DFT results

Calculations on ordered Ba3Ge0.5Sn0.5O [P4/mmm, #123] (on the lattice of Ba6PbSnO2) with DFT-HSE06 yield a calculated band gap of 0.00 eV.

Calculations on AuBiS2 (gold bismuth sulfide) [P3m1, #156] with DFT-PBE yield a calculated band gap of 0.00 eV.

With DFT-PBEsol, we obtain for monoclinic Na2CO3 (-1% biaxial strain in the (010) plane) a calculated band gap of 4.05 eV.

Measurements on unstrained KCl (rock salt, Fm-3m) find a band gap of 8.7 eV (mostly low-temperature values). Calculations on rock-salt KCl [Fm-3m] (-2.4% biaxial strain in the (001) plane) with MS2 yield a calculated band gap of 5.80 eV.

With DFT-PBE, we obtain for Ni2In-type Rb2S a calculated band gap of 2.18 eV.

With DFT-HSE06, we obtain for InGa2As3 (indium gallium arsenide) [I-4m2, #119] a calculated band gap of 0.90 eV.

Calculations on GeBiSb3Te7 [P3m1, #156] (+1.5% biaxial strain in the (0001) plane) with r2SCAN+rVV10 yield a calculated band gap of 0.38 eV.

With DFT-PBE, we obtain for Hf3TiO8 [P4/mmm] a calculated band gap of 1.40 eV.